Calculated properties

Hg2SeTe [P3m1], +2.25% uniaxial strain along [1-100]; DFT (PBEsol) (remark: without LO-TO splitting); highest zone-center phonon frequency 165 cm-1
rhombohedral ordered Ge0.4Si0.6 [R3m, No. 160]; DFT (PBEsol); lowest optical phonon at the zone centre (negative if imaginary) 58.41 cm⁻¹
tetragonal Br2CsF2Rb [I4mm, No. 107]; DFT (r2SCAN); calculated smallest direct gap 2.807 eV
cubic Ba2O6SnZr [Fm-3m, No. 225]; DFT (PBEsol); volume 14.3 Å³/atom
tetragonal ordered InSb0.5P0.5 [P-4m2, No. 115]; DFT (LDA); lowest optical phonon at the zone centre (negative if imaginary) 44.26 cm⁻¹
rhombohedral Al3As3GaSb [R3m, No. 160], under uniaxial strain of -2.4% in the [1-100] direction; DFT (r2SCAN); calculated smallest direct gap 1.010 eV
tetragonal MgRbSb [P4/nmm, No. 129], pressure: 1 GPa; hybrid DFT (HSE06); calculated smallest direct gap 1.741 eV
tetragonal ordered AgIn2.5Al0.5 [I4/mmm, No. 139]; DFT (r2SCAN); density of states within about 0.2 eV of the Fermi level 0.440 states/eV per atom
B2 NiAl [Pm-3m], +6.75% shear strain between [001] and [110]; PET-OMAD-S (machine-learned potential); lowest optical phonon at the zone centre (negative if imaginary) 253.7 cm⁻¹
Ti6Nb4CoPd [I4/mmm], +1% biaxial strain in the (110) plane; MACE-MPA-0 (machine-learned potential) (remark: without LO-TO splitting); highest zone-center phonon frequency 238 cm-1
monoclinic Br4KRb2Tl [P2/m, No. 10], same cell size and shape as Rb2KTlI4; hybrid DFT (HSE06); mean distance to the nearest neighbour 3.621 Å; mean distance from the Br site to its 6 nearest neighbours 3.644 Å
Ba4Po3Te [Pm-3m]; hybrid DFT (HSE06); mean electron effective mass 0.36 m_e
In2Ga2TeSe2S [Cm]; r2SCAN+rVV10; formation energy -0.60 eV/atom
rhombohedral La2LiNbO6 [R3, No. 146]; DFT (r2SCAN) (remark: doubtful); volume 12.6 Å³/atom
Mo2Al3 [C2/m]; DFT (PBEsol); density of states within about 0.2 eV of the Fermi level 0.654 states/eV per atom; shear modulus (Hill average) 70.76 GPa; Young's modulus (Hill average) 186.0 GPa; Drude plasma energy (mean over directions) 3.593 eV; resistivity times mean free path, ρλ (mean over directions) 13.81 10⁻¹⁶ Ω m²; Poisson's ratio (Hill average) 0.314
trigonal AsHgSb [P3m1, No. 156]; PET-OMAD-S (machine-learned potential); formation energy 0.03 eV/atom